DFT results

- BiBS3O12 (C2/c): r2SCAN meta-GGA average volume per atom 12.9 Å³ per atom
- La3Co (Cmcm, no. 63): r2SCAN meta-GGA average volume per atom 30.6 Å³ per atom